DFT results

Within r2SCAN, a random alloy of Gd3Bi0.5Sb0.5O3 (C2/m, no. 12) is found to have a site-averaged size of the atomic-sphere spin moment on gadolinium of 6.84 μB.